| Formula | Symmetry | System | Theory | Remark | EA [eV] |
|---|---|---|---|---|---|
| (110) orthorhombic ZnBeSe<sub>2</sub> surface | Pmn2<sub>1</sub> | 10.2 Å thick film | HSE06 | - | 3.40 |
| (110) orthorhombic CdAg<sub>2</sub>SiSe<sub>2</sub>Te<sub>2</sub> surface | Fmm2 | 15.1 Å thick film | HISS | - | 3.93 |
| (11-20) rhombohedral AlCdAsSe surface | R3m | 4.1 Å thick film | r2SCAN | - | 3.40 |
| (010) monoclinic GaBiSe<sub>3</sub> surface | P2<sub>1</sub>/m | 7.8 Å thick film | r2SCAN | doubtful: the cells may differ in a second way, such as a distortion that only some of them made, so their differences needn't come from the stated change | 3.91 |
| (101) tetragonal RuCs<sub>2</sub>O<sub>2</sub>Cl<sub>4</sub> surface | I4/mmm | 11.6 Å thick film | PBEsol | - | 4.61 |
| CaY2Se4 | Imma | (110) surface, 11.6 Å film | HSEsol+SOC | - | 3.41 |
| (110) cubic TaTlRa<sub>2</sub>O<sub>6</sub> surface | Fm-3m | 9.0 Å thick film | PBEsol | doubtful: the cell isn't fully relaxed | 5.28 |
| (010) orthorhombic ordered Ge<sub>0.75</sub>Si<sub>0.25</sub> surface | Pmc2<sub>1</sub> | hydrogen-terminated film, 6.9 Å thick | r2SCAN | - | 3.36 |
| (11-20) trigonal GaIrBaO<sub>6</sub> surface | P312 | 5.2 Å thick film | r2SCAN | - | 5.02 |
| Cs2TeCl4Br2 | I4/mmm | (100) surface, 11.3 Å film | r2SCAN+D4 | - | 3.86 |
| AuYSrSe<sub>3</sub> | - | (010)-oriented film, with a thickness of about 8 Å, orientation given in the ordered crystal's own axes | LDA | - | 4.04 |
| (100) orthorhombic FeLuO<sub>3</sub> surface | Pnma | 5.5 Å thick film | r2SCAN | - | 4.16 |
| NdSF | P4/nmm | (001) surface, 6.8 Å film | HISS | - | 4.48 |
| (010) monoclinic In<sub>2</sub>B<sub>2</sub>PAs<sub>3</sub> surface | Cm | 9.3 Å thick film | LDA | - | 4.18 |
| orthorhombic SbAsTe<sub>3</sub> | Pnma | 2D sheet, thickness 1 layer | r2SCAN+D3(BJ)-ATM | - | 4.07 |
| (001) monoclinic AgBS<sub>2</sub> surface | C2/c | 11.6 Å thick film | LDA | - | 4.28 |